Q: What does PBE0-D3(BJ)/SMD//B3LYP-D4 give for aqueous H2O2/NH3 oxidation of the Si-H bond, with Si(SiH3)F2-H as a cluster model of silicon (nonconcerted oxidation, 3 additional explicit H₂O, 1 M preformed etchant complex) (remark: this method missed its lab check; the change with temperature is unreliable)?
A: The per-bond log10 TST rate (rate in s⁻¹) for 1 M preassociated etchant at T = 80 °C is 5.2.

Q: What does rev-vdW-DF2 give for C adatom on Al/Co-terminated CoAl(110) with 6.6 AlCl per nm² preadsorbed (0.91 nm² surface supercell)?
A: The shortest C–Co bond length between adsorbate and surface is 1.73 Å and the shortest C–Al bond length between adsorbate and surface is 2.05 Å.

Q: What does DFT-r2SCAN give for one impact of a neutral 50 eV Ar atom on Si(111)-CH3 with 100 % atop coverage of the top Si atoms (0° incidence (along the normal), aimed 0.1 Å from the top Si atom, passing an H 2.3 Å above the top at 0.96 Å and another H 2.3 Å above the top at 0.99 Å, slab temperature 0 K) (remark: not checked against measurements; a longer run might end differently; one trajectory, not a mean)?
A: The ΔE_lasting = E(relaxed slab with Ar) + E(whatever left it, at rest) − E(untouched slab) − E(free Ar) is 12.33 eV.

Task: estimate the r2SCAN+rVV10 result for an S atom (in CoHS; bonded to H and Co; accepting an H bond from O) of the adsorbed product of the step O-Co(C5H5)* + H2S → O-Co(SH)* + CpH (earlier: CoCp2 binds at O-H and loses Cp as CpH) on hydroxylated α-cristobalite SiO2(101) (single silanols, 4.9 OH/nm²) (coverage 0.61 × 10¹⁴ cm⁻²) (remark: the product may have lower forms).
Answer: r(S-H) 1.35 Å, r(S-Co) 2.19 Å, acceptor···H separation in the H bond accepted from O–H 2.17 Å and height h above the top non-H atom of the adsorbate-free slab 1.8 Å

Q: What does RPBE on r2SCAN+rVV10 geometries give for the short-circuited ZrB2/wz-Al0.75Y0.25N/ZrB2 heterostructure (B-terminated electrodes, all layers (0001)-oriented) (ZrB2 of AlB2 structure type constrained to the film's in-plane cell, ordered alloy 8 cationic layers thick with minority cations along zigzag chains, one domain, sharp interfaces) (remark: not checked against measurements; the electrode is strained by up to 5.6%)?
A: The internal electric field along the film normal (positive along the polarization) is 5.4 MV/cm.

Q: What does HSE06 on r2SCAN geometries give for a Zn atom (bonded to 4 O; 3.58 Å from the defect) at interstitial H (charge +1; as a hydroxyl; nearest metals Zn at 2.4 Å, Ga at 2.5 Å, In at 2.7 Å, In at 2.7 Å and In at 3.0 Å) in amorphous multicomponent oxide with In, Ga and Zn cations in a mole ratio of 5:1:6 (remark: such values missed their lab check; a learned potential made the glass; includes a lasting rearrangement of the glass)?
A: The C_Q (e²qQ/h) of ⁶⁷Zn is 10.6 MHz.

Q: What does harmonic transition-state theory on RPBE//rev-vdW-DF2 give for the reaction ZrCp2Cl2* + AlH2* → ZrCp2Cl* + AlH2Cl* on Al-terminated D023-ZrAl3(110) (remark: the path may rise further; only an estimate, as no saddle converged)?
A: The log₁₀(k_1/s⁻¹), forward step, per site with θ = 1 for each adsorbed reactant, T = 200 °C is 9.4, the log₁₀(k_1/s⁻¹), forward step, per site with θ = 1 for each adsorbed reactant, T = 300 °C is 9.9, the log₁₀(k_1/s⁻¹), forward step, per site with θ = 1 for each adsorbed reactant, T = 400 °C is 10.3 and the 300 °C reverse rate constant per site at unit coverages, log10(k/s⁻¹) is 6.1.

Task: estimate the RPBE//r2SCAN+rVV10 result for the ligand transfer F* + BCl3 → Cl* + BFCl2, which hands Cl to the added Al atom (originally bonded to 5 F; already with 1 Cl in place of as many F) on α-AlF3(01-12) with a single AlF3 ad-unit (surface unit cell of 1.92 nm²) (remark: not checked against measurements).
Answer: binding energy of the reactant on the surface before reaction (negative if bound) 0.15 eV, overall reaction energy, separated reactants to separated products 0.04 eV, reaction energy from the separated reactants to the adsorbed products, before desorption 0.30 eV and energy change on desorption of the gaseous product -0.26 eV

Q: What does PBEsol ΔSCF on r2SCAN+rVV10 geometries give for a C atom (bonded to H and 2 C, and to Hf of the surface) of intact adsorbed hexafluoroacetylacetone (enol) on hydroxylated monoclinic HfO2(-111), with 2.3 terminal OH, 2.3 bridging OH and 2.3 H2O per nm² (coverage 0.76 per nm²) (remark: its lab check passed, but had no case like this; at best metastable, as a reacted form is lower; a bond of the surface opens)?
A: The E_B(C 1s) (adsorbate-free surface E_vac = 0, calibrated to one experimental line) is 289.13 eV.

Task: estimate the DFT-PBEsol result for a single Nb adatom at an A step (with a square microfacet) of Re(0001) (remark: the same calculation in r2SCAN+rVV10 missed its lab check on barriers).
Answer: hopping activation energy on the upper side of the step, on the terrace 0.329 eV, diffusion barrier for hopping along the lower step edge 0.519 eV, descent saddle-point energy for the hop mechanism, relative to the upper-edge adsorption site 0.911 eV, E_ES (hopping), descent saddle relative to terrace saddle 0.847 eV, exchange barrier for interlayer transport down the step, measured from the upper-edge site 0.601 eV and Ehrlich–Schwöbel barrier via atomic exchange (saddle-point energy at the step minus that on the terrace) 0.536 eV

Q: What does DFT-r2SCAN give for Mg on Ga's site next to O on As's site in zinc-blende GaAs [F-43m] (charge -2, Cs symmetry, local vibrational mode: the 2nd highest of 3, shared by the defect's O and Mg)?
A: The harmonic vibrational wavenumber is 491 cm^-1, the harmonic mode frequency ω (64-site supercell, Brillouin zone sampled at one point) is 487 cm^-1, the harmonic frequency ω with the defect oxygen atom labeled as ¹⁸O instead of ¹⁶O is 470 cm^-1 and the harmonic frequency with ²⁶Mg replacing ²⁴Mg at the defect's Mg site is 487 cm^-1.

Task: estimate the PW6B95-D3(BJ)//ωB97X-D3(BJ) result for the reactant complex of the gas-phase reaction MoH2Cp2 + SiH(OSiH3)3 → MoH(Si(OSiH3)3)Cp2 + H2 (singlet; second reactant: a molecular model of a hydride; surface modeled: silica) (remark: not checked against measurements).
Answer: ΔH(298 K) relative to separated reactants -34.6 kJ mol⁻¹